aqueous cleavage of the Ga-O bond of Ga(OH)2(H2O)-OZn(OH)(H2O)2 (a cluster model of an oxide of In, Ga, Zn or Sn, such as IGZO or ITO) by oxalic acid, 3 extra explicit H2O, [etchant] = 1 M, incoming ligand coordinates to the metal first; ωB97M-V/SMD//B3LYP-D4 (remark: this method missed its lab check; the metal has fewer neighbors than in many solids, so may react far more easily than its film; the metal may hold too few waters; ωB97M-V's barriers on metals are below measured ones; forms with a further bridge, which can be much lower, were left out); gas-phase electronic contribution to the activation free energy at 25 °C: 124.8 kJ/mol; ΔΔG‡_solv (continuum model, 25 °C): -54.2 kJ/mol; zero-point correction to the Gibbs free energy barrier at 25 °C: -12.8 kJ/mol; thermal correction to ΔH‡ at 25 °C (ZPE not included): 3.2 kJ/mol; entropic component of the activation free energy (−TΔS, 25 °C): -7.2 kJ/mol